Calculated properties

Cu₈InGa₇O₁₆ (space group P1, no. 1) (gap: HSE06, wavelength: 589, thickness: 500) was studied in r²SCAN with independent particles and HSE06's gap, where absorption reaches 1 per μm, where its photon energy at which the absorption coefficient reaches 1 μm⁻¹ equals 1.08 eV.
MgZn₇O₈ (space group Cm, no. 8) was studied in HSE06, where its computed E_gap equals 2.82 eV.
monoclinic zinc tungstate was studied in r2SCAN, where its high-frequency dielectric constant ε∞ (r2SCAN) equals 4.95.
Within B3LYP, CaMg₃₁Ge₁₆ (space group I4̄3m, no. 217) is found to have a computed E_gap of 1.28 eV.
Within r²SCAN+rVV10, Y₂Os (space group I4/mmm, no. 139) is found to have a density of 8.10 g/cc, a formation energy ΔEcp relative to the most competing phases of 24 meV per atom, a cohesive energy Ec of 5.97 eV/atom and a D(EF) of 0.36 per eV per atom.
Within r2SCAN, Sr₂ZnTeO₆(1 1 0) surface (space group C2/m, no. 12) is found to have a specific surface energy of 1.04 J/m2.
Within r2SCAN, TaNiB (space group P6̄2m, no. 189) is found to have a modulus of elasticity in shear of 148 GPa and a tensile modulus of 379 GPa.
Within r2SCAN, the (110) surface of Al32Sb16P15N (space group I-4) is found to have a specific surface energy of 0.77 J/m2.
ScTiNi₂Sn₂ (space group R3m, no. 160) was studied in r2SCAN, where its γ (most stable face and termination) equals 1.23 J/m2 and its electron work function for the energetically most favorable surface orientation and termination equals 4.14 eV.
Sc₃SbSe₂ (space group C2/c, no. 15) was studied in r2SCAN, where its modulus of elasticity in shear equals 46 GPa and its tensile modulus equals 116 GPa.
Within HSE06, Lu₆In₅SbO₁₈ (space group Cm, no. 8) (carriers: both) is found to have a HSE06 electron effective mass along the lightest direction of 0.62 m_0, a HSE06 conduction-band effective mass in the heavy-mass direction of 5.30 m_0, an assured electron DOS mass mde calculated with the HSE06 hybrid functional of 1.04 m_0, an n-type Fermi surface complexity factor Nv*K* from HSE06 of 1.3, an assured electron Fermi-surface complexity factor Nv*K* at the HSE06 level of 1.3 and a minimum vertical separation between the two lowest conduction bands near the CBM (HSE06) of 1.2 eV.
Within r²SCAN+rVV10, NaAg3TiSe4 (space group P-43m) is found to have a V/N of 26.4 A^3/atom.
A helium interstitial defect in delafossite PdRhO₂ was studied in r2SCAN, where its total magnetic moment of the cell with one extra He atom relative to the pristine cell equals 0.00 μ_B.
Ni₂PtSi₄ (space group Pnma, no. 62) was studied in r2SCAN, where its E_f equals -0.33 eV/atom.
Cd₁₅SnSe₁₆ (space group Im3̄m, no. 229) was studied in B3LYP, where its density equals 6.50 g/cc and its formation energy ΔEcp relative to the most competing phases equals 223 meV per atom.
Within r²SCAN+rVV10, Ca₆ZrSe₈ (space group Fm3̄m, no. 225) is found to have a B0 of 48 GPa.